Simulation summary

amorphous In-Ga-Zn oxide (In:Ga:Zn = 3:1:1), O atom (neighbours Ga at 1.96 Å (which has 3 O), In at 2.15 Å (4 O), In at 2.23 Å (5 O), In at 2.35 Å (6 O); 2.56 Å from the defect) at an O vacancy with one H 2.4 Å away (charge 0; as H on metal; the missing O was bonded to 3 In and 1 Ga; the metals nearest to the vacant site are Ga at 1.6 Å, In at 2.3 Å, In at 2.5 Å, In at 3.6 Å and Ga at 3.8 Å); HSE06 on r2SCAN geometries (remark: a learned potential made the glass; it may ionize in a larger cell; this form is never the stable one in HSE06); net s spin on the atom (in its PAW sphere) 0.014 electrons; net p spin on the atom (in its PAW sphere) 0.057 electrons
amorphous Ga-Zn oxide (Ga:Zn = 5:1), Ga atom (neighbours O at 1.86, 1.92, 1.92, 2.04 and 2.13 Å; nearest metal Ga at 3.01 Å; 4.83 Å from the defect) at an O vacancy with two H 2.3 and 2.4 Å away (charge +1; as H2; the missing O was bonded to 3 Ga; the metals nearest to the vacant site are Ga at 1.7 Å, Ga at 2.6 Å, Ga at 2.8 Å, Ga at 2.9 Å and Ga at 3.4 Å); HSE06 on r2SCAN geometries (remark: a learned potential made the glass; this form is never the stable one in HSE06); net s spin on the atom (in its PAW sphere) 0.003 electrons; net p spin on the atom (in its PAW sphere) 0.002 electrons; net d spin on the atom (in its PAW sphere) 0.001 electrons
amorphous In-Ga-Zn oxide (In:Ga:Zn = 2:3:1), H atom (neighbours Ga at 1.65 Å (which has 3 O), In at 1.95 Å (5 O); nearest O at 2.58 and 2.62 Å) at an O vacancy with one H 3.0 Å away (charge 0; as H on metal; the missing O was bonded to 2 In, 1 Ga and 1 Zn; the metals nearest to the vacant site are In at 1.9 Å, In at 2.0 Å, In at 2.6 Å, In at 2.9 Å and In at 3.4 Å); HSE06 on r2SCAN geometries (remark: a learned potential made the glass; the structure isn't a minimum in HSE06; this form is never the stable one in HSE06); net s spin on the atom (in its PAW sphere) 0.003 electrons
amorphous InGaZnO4, H atom (neighbours Zn at 1.64 Å (which has 3 O), In at 1.98 Å (5 O); nearest O at 2.70 and 2.76 Å) at an O vacancy holding one H (charge 0; as H on metal; the missing O was bonded to 3 In and 1 Zn; nearest metals Zn at 1.8 Å, In at 2.2 Å, In at 2.4 Å, In at 2.6 Å and Zn at 3.0 Å); LAK on r2SCAN geometries (remark: a learned potential made the glass; it may ionize in a larger cell; this form is never the stable one in HSE06); net s spin on the atom (in its PAW sphere) 0.001 electrons
amorphous phase of In-Ga-Zn-O with 1:1:2 cation stoichiometry, Zn atom (neighbours O at 1.91, 1.92 and 1.99 Å; nearest metal Zn at 2.74 Å; 2.15 Å from the defect) with the most spin in its sphere at an O vacancy with one H 4.3 Å away (charge 0; as H on metal; the missing O was bonded to 2 In and 2 Zn; the metals nearest to the vacant site are Zn at 1.9 Å, In at 2.1 Å, Zn at 2.2 Å, Zn at 2.6 Å and Zn at 3.2 Å); LAK on r2SCAN geometries (remark: a learned potential made the glass; it may ionize in a larger cell; this form is never the stable one in HSE06); net s spin on the atom (in its PAW sphere) 0.041 electrons; net p spin on the atom (in its PAW sphere) 0.039 electrons; net d spin on the atom (in its PAW sphere) 0.005 electrons
amorphous InZnO_x (In/Zn = 1/5), H atom (neighbours Zn at 1.75 Å (which has 2 O), Zn at 1.87 Å (3 O); nearest O at 2.94 and 3.02 Å) at an O vacancy holding one H (charge 0; as H on metal; the missing O was bonded to 1 In and 3 Zn; nearest metals Zn at 1.7 Å, Zn at 2.0 Å, Zn at 2.2 Å, In at 2.7 Å and Zn at 3.2 Å); r²SCAN (remark: a learned potential made the glass); net s spin on the atom (in its PAW sphere) 0.033 electrons
amorphous phase of In-Ga-Zn-O with 1:2:1 cation stoichiometry, In atom (neighbours O at 2.16, 2.20, 2.21, 2.24, 2.32 and 2.34 Å; nearest metal Ga at 3.06 Å; 2.68 Å from the defect) at an O vacancy with one H 3.7 Å away (charge 0; as H on metal; the missing O was bonded to 1 In and 2 Ga; the metals nearest to the vacant site are In at 1.7 Å, Ga at 1.8 Å, In at 2.7 Å, Ga at 2.8 Å and Ga at 3.2 Å); LAK on r2SCAN geometries (remark: a learned potential made the glass; it may ionize in a larger cell; this form is never the stable one in HSE06); net s spin on the atom (in its PAW sphere) 0.004 electrons; net p spin on the atom (in its PAW sphere) -0.001 electrons; net d spin on the atom (in its PAW sphere) 0.000 electrons
amorphous InGaO_x (In/Ga = 2/1), In atom (neighbours O at 2.13, 2.13, 2.15, 2.33 and 2.46 Å; nearest metal Ga at 2.93 Å; 1.96 Å from the defect) with the most spin in its sphere at an O vacancy (charge +1; the missing O was bonded to 2 In and 1 Ga; nearest metals In at 2.0 Å, Ga at 2.0 Å, In at 2.0 Å, In at 3.5 Å and In at 3.9 Å); r²SCAN (remark: a learned potential made the glass; the structure isn't a minimum in HSE06; it may ionize in a larger cell; this form is never the stable one in HSE06); net s spin on the atom (in its PAW sphere) 0.063 electrons; net p spin on the atom (in its PAW sphere) 0.040 electrons; net d spin on the atom (in its PAW sphere) 0.008 electrons
amorphous phase of In-Ga-Zn-O with 2:1:1 cation stoichiometry, In atom (neighbours O at 2.11, 2.17, 2.17, 2.18 and 2.21 Å; nearest metal Ga at 3.11 Å; 2.64 Å from the defect) at an O vacancy with one H 3.4 Å away (charge 0; as H on metal; the missing O was bonded to 3 In and 1 Zn; the metals nearest to the vacant site are Ga at 1.7 Å, In at 1.8 Å, In at 2.3 Å, Zn at 2.9 Å and In at 3.6 Å); r²SCAN (remark: a learned potential made the glass; this form is never the stable one in HSE06); net s spin on the atom (in its PAW sphere) 0.004 electrons; net p spin on the atom (in its PAW sphere) 0.003 electrons; net d spin on the atom (in its PAW sphere) 0.001 electrons
amorphous phase of In-Ga-Zn-O with 3:2:1 cation stoichiometry, Ga atom (neighbours O at 1.84, 1.85 and 1.87 Å; nearest metal In at 2.89 Å; 1.88 Å from the defect) with the most spin in its sphere at an O vacancy with one H 3.4 Å away (charge 0; as H on metal; the missing O was bonded to 2 In and 2 Ga; the metals nearest to the vacant site are Ga at 1.9 Å, In at 2.0 Å, Zn at 2.2 Å, Ga at 2.9 Å and Zn at 3.7 Å); HSE06 on r2SCAN geometries (remark: a learned potential made the glass; this form is never the stable one in HSE06); net s spin on the atom (in its PAW sphere) 0.072 electrons; net p spin on the atom (in its PAW sphere) 0.078 electrons; net d spin on the atom (in its PAW sphere) 0.015 electrons
amorphous InZnO_x (In/Zn = 5/1), In atom (neighbours O at 2.18, 2.24, 2.28, 2.34, 2.39 and 2.54 Å; H at 1.82 Å; nearest metal In at 3.26 Å; 1.82 Å from the defect) at an O vacancy with one H 2.3 Å away (charge 0; as H on metal; the missing O was bonded to 3 In; the metals nearest to the vacant site are In at 1.9 Å, In at 2.1 Å, In at 2.2 Å, In at 2.9 Å and In at 3.3 Å); HSE06 on r2SCAN geometries (remark: a learned potential made the glass; it may ionize in a larger cell; this form is never the stable one in HSE06); net s spin on the atom (in its PAW sphere) 0.007 electrons; net p spin on the atom (in its PAW sphere) 0.007 electrons; net d spin on the atom (in its PAW sphere) 0.003 electrons
amorphous GaZnO_x (Ga/Zn = 1/2), Zn atom (neighbours O at 1.88 and 1.93 Å; H at 1.74 Å; nearest metal Ga at 2.55 Å; 1.55 Å from the defect) at an O vacancy holding one H (charge 0; as H on metal; the missing O was bonded to 2 Ga and 1 Zn; nearest metals Zn at 1.6 Å, Ga at 1.9 Å, Ga at 2.1 Å, Zn at 3.1 Å and Zn at 3.5 Å); HSE06 on r2SCAN geometries (remark: a learned potential made the glass; this form is never the stable one in HSE06); net s spin on the atom (in its PAW sphere) 0.015 electrons; net p spin on the atom (in its PAW sphere) 0.053 electrons; net d spin on the atom (in its PAW sphere) 0.025 electrons
amorphous GaZnO_x (Ga/Zn = 1/5), Zn atom (neighbours O at 1.93, 1.97 and 2.04 Å; nearest metal Zn at 2.75 Å; 2.04 Å from the defect) at an O vacancy holding one H (charge 0; as H on metal; the missing O was bonded to 4 Zn; nearest metals Zn at 2.0 Å, Zn at 2.0 Å, Zn at 2.1 Å, Zn at 2.3 Å and Zn at 3.5 Å); HSE06 on r2SCAN geometries (remark: a learned potential made the glass; it may ionize in a larger cell; this form is never the stable one in HSE06); net s spin on the atom (in its PAW sphere) 0.071 electrons; net p spin on the atom (in its PAW sphere) 0.059 electrons; net d spin on the atom (in its PAW sphere) 0.008 electrons
amorphous phase of In-Ga-Zn-O with 1:4:1 cation stoichiometry, Ga atom (neighbours O at 1.88, 1.90 and 1.98 Å; H at 2.16 Å; nearest metal Ga at 2.64 Å; 1.57 Å from the defect) at an O vacancy with one H 2.2 Å away (charge 0; as H on metal; the missing O was bonded to 3 Ga; the metals nearest to the vacant site are Ga at 1.6 Å, Ga at 1.7 Å, Ga at 2.4 Å, Ga at 3.7 Å and Ga at 3.7 Å); LAK on r2SCAN geometries (remark: a learned potential made the glass; this form is never the stable one in HSE06); net s spin on the atom (in its PAW sphere) 0.086 electrons; net p spin on the atom (in its PAW sphere) 0.070 electrons; net d spin on the atom (in its PAW sphere) 0.006 electrons
amorphous phase of In-Ga-Zn-O with 4:1:1 cation stoichiometry, In atom (neighbours O at 2.12, 2.14, 2.18, 2.21 and 2.25 Å; nearest metal In at 3.27 Å; 4.9 Å from the defect) at an O vacancy (charge +1; the missing O was bonded to 2 In, 1 Ga and 1 Zn; nearest metals Zn at 1.9 Å, Ga at 2.0 Å, In at 2.5 Å, In at 2.7 Å and Ga at 3.2 Å); r²SCAN (remark: a learned potential made the glass; the structure isn't a minimum in HSE06; this form is never the stable one in HSE06); net s spin on the atom (in its PAW sphere) 0.001 electrons; net p spin on the atom (in its PAW sphere) 0.001 electrons; net d spin on the atom (in its PAW sphere) 0.001 electrons
amorphous InZnO_x (In/Zn = 2/1), O atom (neighbours In at 2.07 Å (which has 3 O), Zn at 2.20 Å (4 O), In at 2.21 Å (6 O), In at 2.21 Å (6 O); 3.89 Å from the defect) at an O vacancy holding one H (charge 0; as H on metal; the missing O was bonded to 3 In; nearest metals In at 2.1 Å, In at 2.2 Å, In at 2.8 Å, In at 2.9 Å and In at 3.5 Å); r²SCAN (remark: a learned potential made the glass; the structure isn't a minimum in HSE06; this form is never the stable one in HSE06); net s spin on the atom (in its PAW sphere) 0.005 electrons; net p spin on the atom (in its PAW sphere) 0.079 electrons
amorphous Ga-Zn oxide (Ga:Zn = 2:1), O atom (neighbours Ga at 1.85 Å (which has 2 O), Zn at 1.96 Å (4 O), Zn at 2.02 Å (4 O); 3.02 Å from the defect) at an O vacancy holding one H (charge 0; as H on metal; the missing O was bonded to 2 Ga and 1 Zn; nearest metals Zn at 1.7 Å, Ga at 2.1 Å, Ga at 2.5 Å, Ga at 3.0 Å and Ga at 3.2 Å); r²SCAN (remark: a learned potential made the glass; it may ionize in a larger cell; this form is never the stable one in HSE06); net s spin on the atom (in its PAW sphere) 0.009 electrons; net p spin on the atom (in its PAW sphere) 0.075 electrons
Ga2O3 in the amorphous phase, H atom (neighbours Ga at 1.63 Å (which has 5 O), Ga at 1.65 Å (4 O); nearest O at 2.40 and 2.43 Å) at an O vacancy holding one H (charge 0; as H on metal; the missing O was bonded to 3 Ga; nearest metals Ga at 1.5 Å, Ga at 2.0 Å, Ga at 3.0 Å, Ga at 3.2 Å and Ga at 3.3 Å); r²SCAN (remark: a learned potential made the glass; this form is never the stable one in HSE06); net s spin on the atom (in its PAW sphere) 0.001 electrons
amorphous phase of In-Ga-Zn-O with 1:3:6 cation stoichiometry, Zn atom (neighbours O at 2.00, 2.01 and 2.04 Å; H at 1.69 Å; nearest metal Zn at 2.85 Å; 1.69 Å from the defect) at an O vacancy holding one H (charge 0; as H on metal; the missing O was bonded to 1 Ga and 3 Zn; nearest metals Zn at 1.6 Å, Ga at 1.8 Å, Zn at 2.2 Å, Zn at 2.7 Å and Zn at 3.5 Å); r²SCAN (remark: a learned potential made the glass; this form is never the stable one in HSE06); net s spin on the atom (in its PAW sphere) 0.004 electrons; net p spin on the atom (in its PAW sphere) 0.005 electrons; net d spin on the atom (in its PAW sphere) 0.008 electrons
amorphous InGaO_x (In/Ga = 1/2), Ga atom (neighbours O at 1.86, 1.88, 1.89 and 1.89 Å; H at 2.06 Å; nearest metal Ga at 3.13 Å; 2.06 Å from the defect) at an O vacancy with one H 3.7 Å away (charge 0; as H on metal; the missing O was bonded to 3 Ga; the metals nearest to the vacant site are Ga at 1.8 Å, Ga at 1.9 Å, In at 2.7 Å, Ga at 2.9 Å and Ga at 3.8 Å); LAK on r2SCAN geometries (remark: a learned potential made the glass; this form is never the stable one in HSE06); net s spin on the atom (in its PAW sphere) 0.009 electrons; net p spin on the atom (in its PAW sphere) 0.009 electrons; net d spin on the atom (in its PAW sphere) 0.001 electrons
amorphous In-Zn oxide (In:Zn = 1:1), Zn atom (neighbours O at 1.91, 1.93 and 2.00 Å; nearest metal Zn at 2.78 Å; 2.27 Å from the defect) at an O vacancy holding one H (charge 0; as H on metal; the missing O was bonded to 1 In and 2 Zn; nearest metals Zn at 1.6 Å, In at 2.1 Å, Zn at 2.3 Å, In at 2.9 Å and Zn at 3.4 Å); LAK on r2SCAN geometries (remark: a learned potential made the glass; this form is never the stable one in HSE06); net s spin on the atom (in its PAW sphere) 0.023 electrons; net p spin on the atom (in its PAW sphere) 0.038 electrons; net d spin on the atom (in its PAW sphere) 0.015 electrons
amorphous phase of In-Ga-Zn-O with 1:1:4 cation stoichiometry, O atom (neighbours Zn at 1.90 Å (which has 4 O), Zn at 1.95 Å (4 O), Zn at 1.95 Å (3 O), Zn at 2.11 Å (4 O); 3.54 Å from the defect) at an O vacancy (charge +1; the missing O was bonded to 4 Zn; nearest metals Zn at 1.8 Å, Zn at 2.1 Å, Zn at 3.1 Å, Zn at 3.2 Å and In at 3.4 Å); HSE06 on r2SCAN geometries (remark: a learned potential made the glass; it may ionize in a larger cell; this form is never the stable one in HSE06); net s spin on the atom (in its PAW sphere) 0.005 electrons; net p spin on the atom (in its PAW sphere) 0.042 electrons
amorphous InGaO_x (In/Ga = 3/1), In atom (neighbours O at 2.06, 2.09, 2.18, 2.24 and 2.28 Å; nearest metal Ga at 3.03 Å; 2.2 Å from the defect) at an O vacancy with one H 3.9 Å away (charge 0; as H on metal; the missing O was bonded to 1 In and 2 Ga; the metals nearest to the vacant site are Ga at 1.4 Å, In at 2.2 Å, In at 2.5 Å, In at 2.6 Å and In at 3.6 Å); r²SCAN (remark: a learned potential made the glass; this form is never the stable one in HSE06); net s spin on the atom (in its PAW sphere) 0.015 electrons; net p spin on the atom (in its PAW sphere) 0.018 electrons; net d spin on the atom (in its PAW sphere) 0.008 electrons